PET-OMat-S+D3(BJ) (machine-learned potential) gives rhombohedral Zn₂PBr [R3m, No. 160] a lowest q = 0 optical phonon frequency ν_opt (minus sign if imaginary) of 46.07 cm^-1. r2SCAN+D3(BJ)-ATM predicts that orthorhombic WTiGe₂Si₂ [F222, No. 22] has a mean atomic volume of 14.4 A^3/atom. PBE gives the point defect Ga(Sn) (site 1 of 2) in orthorhombic Sn₄CuAg₁₁ [Fmm2, No. 42] (1 out of 8) a ΔE_sub of 0.03 eV. WC gives the point defect Sn(Zr) (site 1 of 4) in tetragonal Zr₈N₅ [P-4m2, No. 115] (12.5% Sn substitution) a density of states within about 0.4 eV of the Fermi energy of 0.468 states/eV per atom. PW91 predicts that a (11-20)-oriented CuPt-ordered GaInSb₂ surface [R3m, No. 160] (8.9 Å thick film) has an electron affinity (EA) of 3.96 eV. EAM (force field) gives the (110) surface of FePt2Ni [Pmmm] (8.6 Å film) a surface energy of 2.42 J m-2. MACE-MPA-0 (machine-learned potential) predicts that the point defect V(P)⁰ (site 3 of 8) in trigonal GaIn₃P₄ [P3m1, No. 156] (supercell size: 48 atoms, reference: pure elements) has a formation energy of 2.72 eV. SevenNet-l3i5 (machine-learned potential) gives a (001)-oriented Mo surface (6.3 Å thick film) a surface energy of 3.13 J m-2. As measured, Mo (bcc, Im-3m) has a mean surface energy of 2.2 J/m². r2SCAN predicts that the point defect O(N) (site 2 of 3) in rhombohedral Ti₄HfN₅ [R-3m, No. 166] (1 out of 20) has a lattice parameter a of 3.047 angstrom, a c-axis length of 37.11 angstrom, an average distance from the impurity site to the 6 nearest atoms of 2.213 angstrom and a per-atom volume change ΔV/V0 of 0.174 %. PBEsol gives hexagonal SnGe [P6₃mc, No. 186] a density of states within about 0.2 eV of the Fermi energy of 0.039 states/eV per atom. PBE predicts that a (0001)-oriented trigonal AlCoW surface [P3₁12, No. 151] (8.5 Å thick film) has a calculated VBM–CBM gap of 0.00 eV. RPBE predicts that monoclinic NbTaLu₆O₁₄ [C2/m, No. 12] (remark: doubtful: it includes the strain energy of another functional's geometry) has a mixing energy relative to Lu₃NbO₇ and Lu₃TaO₇ in the Cmcm structure of 0.126 meV atom⁻¹. HSE06@PBE predicts that the point defect Sb(Ge) (site 2 of 3) in monoclinic GeO₂ [C2, No. 5] (1 out of 8) has a calculated largest Eg near the Fermi energy of 1.972 eV, a calculated gap between the highest occupied and lowest unoccupied levels of 1.565 eV, a net spin magnetization integrated over the cell of 1 μB and a highest spin moment of any atom of 0.186 μB. Experiment gives undoped GeO2 (rutile, P42/mnm) a band gap of 4.68 eV. PBEsol predicts that monoclinic NiCoFe₂B₂ [Cm, No. 8] has a heat of formation of -0.32 eV/atom. r2SCAN gives a sheet of monoclinic Mo₂Te₃S [Cm, No. 8] (2 layers thick) (remark: doubtful) a valence band maximum below the vacuum level of 4.42 eV. LDA gives a (001)-oriented tetragonal HfBa₂O₄ surface [I4/mmm, No. 139] (20.4 Å thick film) (remark: doubtful: it includes the strain energy of another functional's geometry) a surface energy of 0.79 J m-2.